Simulation summary

fluorinated (-111) surface of monoclinic HfO2 with 18.3 fluorine atoms per square nanometer, one impact of a neutral 35 eV Ar atom, normal-incidence trajectory aimed 0.1 Å off the highest atom (F), 0.08 Å from F at height 1.8 Å above the top and 0.69 Å from top-level Hf, slab at 0 K, depths from the highest host atom, positive downward
functional: r²SCAN molecular dynamics
remark: the total energy wasn't well conserved; one trajectory, not a mean
E_kin of the projectile at 82.7 fs: 0.24 eV
E_kin of the projectile at 124 fs: 0.25 eV
E_kin of the projectile at 166 fs: 0.24 eV